Calculated properties

## Ru(0001) slab with a (2×2) O_hcp adlayer at ¼ ML and 4.0 added F adatoms per nm², periodic surface cell, 1.01 nm² in area
r2SCAN+rVV10 results
remark: from a provisional projection
average back-bond ICOHP to Ru before surface modification (bonds that stay intact, surface Ru that receives 1 added F): -1.54 eV
mean ICOHP per intact Ru–Ru back bond in the modified surface, surface Ru carrying 1 added F: -1.49 eV

## Br adsorbed on clean RuAl(110), coverage 16.0 nm⁻², periodic surface cell, 1.00 nm² in area
r2SCAN+rVV10 results
remark: a rebuilt layer, which a real surface needn't reach; from a provisional projection; r2SCAN+rVV10's magnetism here may be an artefact
⟨ICOHP⟩ of intact Al–Ru back bonds, before modification, surface Al sites taking up 1 added Br: -1.89 eV
mean ICOHP of the intact Al–Ru back bonds after modification, for surface Al bonded to 1 added Br: -1.80 eV